First-principles data

Crystal; Symmetry; Theory; Result
hexagonal ordered Ta2In0.5Al0.5C; P-6m2; r²SCAN; bulk elastic modulus 199 GPa
Cs3TlTe4; Immm; r²SCAN+rVV10; ΔE(VB1–VB2) 0.15 eV
Rb3TiF8; Cmcm; r²SCAN; "mean atoms-in-molecules (AIM) charge on Rb 0.93 e; mean atoms-in-molecules (AIM) charge on Ti 2.54 e; mean atoms-in-molecules (AIM) charge on F -0.67 e"
tetragonal AuPd7Ge2; I4/mmm; r²SCAN; "principal component of the electric field gradient at the germanium site -0.20 ×10²¹ V/m²; η_Q(Ge) 0.00; magnitude of e²qQ/h at the Ge site 0.932 MHz; frequency of the uppermost Ge NQR line 0.155 MHz"
monoclinic SnHfNa2S4; P2/m; r²SCAN shifted to the HSE06 gap; "RI (589 nm, ⊥ bc plane) 2.55; refractive index for 589 nm light polarised parallel to the b-axis 3.36; n_c(589 nm) 4.41"
monoclinic ZnBa2O3; C2/c; r²SCAN; "electron effective mass for density of states calculations 0.42 m_0; conduction band effective density of states N_c at room temperature 6.8e+18 per cm³; energy separation between the two lowest conduction bands 0.99 eV; valence-band hole effective mass 5.8 m_0; effective hole mass for density of states calculations 12 m_0; effective density of states in the valence band at room temperature 1e+21 per cm³"
orthorhombic IrPaCsO6; Imma; r²SCAN shifted to the HSE06 gap; "refractive index n_a at 589 nm 3.68; refractive index for 589 nm light polarised parallel to the b-axis 2.66; n_c(589 nm) 2.91"
hexagonal AgBaSb; P63/mmc; r²SCAN+rVV10; ΔE(VB1–VB2) 0.00 eV